Task: estimate the BLYP result for SnSi7GeC (Cm) (remark: doubtful: it includes the strain energy of another functional's geometry).
Answer: ΔEf 0.24 eV/atom

Task: estimate the LDA result for tetragonal IrNiO4 (I41md) (remark: doubtful: it includes the strain energy of another functional's geometry).
Answer: ΔEf -1.21 eV/atom